| Formula | Method | Result |
|---|---|---|
| formation of MoH(SH)(CO)5 from Mo(CO)5 and H2S by gas-phase oxidative addition | ωB97X-D3(BJ) | Hirshfeld partial charge on the Mo atom of the first reactant 0.27 e; reacting S-H bond distance in reactant 2 1.34 Å; Mayer bond index for the S-H bond that reacts in the second reactant 0.99; q(S) (Hirshfeld, second reactant) -0.13 e |
| formation of MoH2I4 from MoI4 and H2 by gas-phase oxidative addition | ωB97X-D3(BJ) | Hirshfeld partial charge on the Mo atom of the first reactant 0.34 e; second-reactant H-H bond length for the bond that reacts 0.76 Å; Mayer bond order of the reacting H–H bond in the second reactant 1.00 |